a single Pt adatom at a close-packed step of Ta(110) / r2SCAN+rVV10 (remark: the program warned about an electronic state; the slab's magnetism may be an artefact) / total-energy difference, adatom at the base of the step minus adatom on the terrace: -0.498 eV
amorphous phase of In-Ga-Zn-O with 2:3:1 cation stoichiometry, O atom (of those within 4 Å) whose 1s level changes most at an O vacancy holding one H (charge +1) / LAK ΔSCF on r2SCAN geometries (remark: not checked against measurements; a learned potential made the glass; without the cell's charged background, about 0.2 eV higher per unit of positive charge; some sites include a lasting rearrangement of the glass) / O 1s XPS binding-energy shift from the element's mean in the defect-free film (24-site average): 0.15 eV / O 1s core-level shift (CLS) from the mean O 1s BE of the defect-free film, minimum across 24 sites: -0.44 eV / E_b(O 1s, highest of 24 sites) − E_b(O 1s, defect-free film mean): 0.88 eV / ΔE_B(O 1s) averaged over the 3 sites with a first coordination shell of 2 Ga and 1 Zn, measured from the mean O value in the film without defects: 0.26 eV / ΔE_B(O 1s) averaged over the 3 sites with a first coordination shell of 2 In and 1 Ga, measured from the mean O value in the film without defects: 0.08 eV / ΔE_B(O 1s) averaged over the 3 sites with a first coordination shell of 2 In and 2 Ga, measured from the mean O value in the film without defects: 0.05 eV
amorphous phase of In-Ga-Zn-O with 1:3:2 cation stoichiometry, O atom (bonded to 2 In and 2 Zn; 2.96 Å from the defect) at an O vacancy (charge 0; the missing O was bonded to 1 In and 2 Ga; nearest metals Ga at 1.6 Å, Ga at 1.8 Å, In at 2.5 Å, Ga at 3.0 Å and Zn at 3.2 Å) / r2SCAN (remark: such values missed their lab check; a learned potential made the glass) / ¹⁷O quadrupole coupling C_Q (eQV_zz/h): -2.40 MHz / EFG tensor asymmetry: 0.66
a-GaZnO (Ga:Zn = 1:2), O atom (bonded to 1 Ga and 2 Zn; 2.94 Å from the defect) at an O vacancy holding two H (charge +2; as one H on metal and a hydroxyl; the missing O was bonded to 1 Ga and 3 Zn; nearest metals Ga at 1.7 Å, Zn at 2.3 Å, Zn at 2.8 Å, Zn at 3.0 Å and Zn at 3.4 Å) / r2SCAN (remark: not checked against measurements; a learned potential made the glass; without the cell's charged background, about 0.2 eV higher per unit of positive charge; with the core hole its sign may differ) / initial-state O 1s core-level shift (CLS) from the mean O binding energy in the defect-free film: 0.21 eV / initial-state O 1s core-level shift (CLS) from the same atom's binding energy in the pristine structure: -0.08 eV